DFT results

## zinc-blende CdTe (space group F-43m), Ag on Cd's site next to interstitial H, charge 0, atom: Te with 1 H at 1.70 Å and 3 Cd at 2.92 Å, 1.7 Å from the defect
HSE06 ΔSCF on r2SCAN geometries results
remark: such values missed their lab check, which had only other elements
ΔBE(Te 3d) vs. defect-free bulk: 0.88 eV

## zinc-blende AlAs, hydrogen–tellurium complex (H_i–Te_As), charge 0, atom: Te with 4 Al at 2.66 to 3.13 Å, part of the defect
r2SCAN ΔSCF results
remark: such values missed their lab check, which had only other elements; one k-point can split like atoms by about 0.3 eV
Te 3d binding energy minus that of tellurium substituting for arsenic in charge state +1: -0.72 eV
initial-state component of the Te 3d XPS chemical shift, referenced to tellurium substituting for arsenic in the +1 charge state: -0.72 eV
final-state contribution to the Te 3d core-level shift relative to Te on the As site in charge state +1: 0.00 eV